At the HSE06 hybrid DFT level, SnP2O7 [P-1] shows a theoretical band gap of 6.27 eV.
According to r2SCAN+rVV10, the mercury beryllium telluride HgBeTe₂ [Pmc2₁, orthorhombic] has a theoretical band gap of 0.92 eV.
According to HSE06 hybrid DFT, C₁₂H₁₆CaCl₂N₄O₄ [C2/c, monoclinic] has a theoretical band gap of 4.84 eV.
At the HSE06 hybrid DFT level, the rubidium indium uranium bromide RbIn₂UBr₈ [P2/m, monoclinic] shows a theoretical band gap of 0.21 eV.
At the HSE06 hybrid DFT level, the molybdenum telluride MoTe₂ [P6₃mc, hexagonal] shows a theoretical band gap of 1.29 eV. Measurements on MoTe2 (P63/mmc) find a band gap of 1.0 eV (single crystal, resistivity versus temperature).
According to HSE06 hybrid DFT, the silver magnesium fluoride Ag₂Mg₂F₇ [Fd3̄m, cubic] has a theoretical band gap of 0.00 eV.
According to r2SCAN meta-GGA, Rb₂Cd₃(SO₄)₃(OH)₂·2H₂O [Cmc2₁, orthorhombic] has a theoretical band gap of 4.06 eV.
At the HSE06 hybrid DFT level, C₁₆H₁₂BClN₂ [P2₁, monoclinic] shows a theoretical band gap of 2.69 eV.
At the r2SCAN meta-GGA level, the palladium copper silicide PdCu₄Si [C2/m, monoclinic] shows a theoretical band gap of 0.00 eV.
According to HSE06 hybrid DFT, Pb₄(CO₃)Cl₆·H₂O [P2₁/m, monoclinic] has a theoretical band gap of 4.55 eV.
At the HSE06 hybrid DFT level, the strontium indium nitride Sr₃In₂N₄ [C2/c, monoclinic] shows a theoretical band gap of 1.76 eV.
According to HSE06 hybrid DFT, the zinc tungsten oxide Zn₂WO₄ [C2/c, monoclinic] has a theoretical band gap of 1.88 eV.
At the r2SCAN meta-GGA level, Fr₃IO₅ [Cmcm, orthorhombic] shows a theoretical band gap of 2.53 eV.
At the HSE06 hybrid DFT level, the lanthanum nickel oxide La₄NiO₈ [Cmmm, orthorhombic] shows a theoretical band gap of 2.18 eV.
At the r2SCAN meta-GGA level, the lithium samarium thulium selenide Li₂SmTmSe₄ [P2/m, monoclinic] (remark: 4f levels left out) shows a theoretical band gap of 1.90 eV.
According to HSE06 hybrid DFT, the K-Li-Al-Bi compound K₂LiAlBi₂ [Ibam, orthorhombic] has a theoretical band gap of 1.24 eV.
At the HSE06 hybrid DFT level, the rubidium strontium uranium telluride Rb₂SrUTe₄ [P2/m, monoclinic] shows a theoretical band gap of 1.56 eV.
According to HSE06 hybrid DFT, the rubidium magnesium manganese fluoride Rb₃MgMn₂F₉ [P3̄m1, trigonal] has a theoretical band gap of 5.91 eV.
At the r2SCAN meta-GGA level, the cobalt indium titanium sulfide CoInTiS₃ [P2₁/m, monoclinic] shows a theoretical band gap of 0.55 eV.
According to HSE06 hybrid DFT, TiBiSbO₆ [P312, trigonal] has a theoretical band gap of 3.13 eV.
At the HSE06 hybrid DFT level, the lithium rhodium fluoride LiRhF₆ [R3̄, rhombohedral] shows a theoretical band gap of 1.95 eV.
At the HSE06 hybrid DFT level, C4H6O6 [P-1] shows a theoretical band gap of 5.79 eV.
At the r2SCAN meta-GGA level, the Hf-Zr-Zn compound HfZr₂Zn₃ [P4/mmm, tetragonal] shows a theoretical band gap of 0.00 eV.
At the HSE06 hybrid DFT level, Gd₃CI₃ [P2₁/m, monoclinic] shows a theoretical band gap of 0.24 eV.
According to HSE06 hybrid DFT, beta-NaBH₄ [P4₂/nmc, tetragonal] has a theoretical band gap of 7.62 eV.
According to r2SCAN meta-GGA, the Mg-Ni-Rh-Zn compound Mg₃NiRh₂Zn₃ [P6̄2m, hexagonal] has a theoretical band gap of 0.00 eV.
According to HSE06 hybrid DFT, the potassium hydride KH [Fm3̄m, cubic] has a theoretical band gap of 4.50 eV.
At the HSE06 hybrid DFT level, SrGeVO₅ [C2/c, monoclinic] shows a theoretical band gap of 2.36 eV.
At the HSE06 hybrid DFT level, La₄SiSe₂S [P2/m, monoclinic] shows a theoretical band gap of 0.00 eV.
At the r2SCAN meta-GGA level, the Ti-W-Co compound TiWCo₆ [Cmmm, orthorhombic] shows a theoretical band gap of 0.00 eV.
According to HSE06 hybrid DFT, the yttrium magnesium nickel oxide Y₂MgNiO₆ [R3̄, rhombohedral] has a theoretical band gap of 2.91 eV.
At the GW (G0W0@r2SCAN) level, calcio-olivine (Ca₂SiO₄) shows a theoretical band gap of 7.23 eV.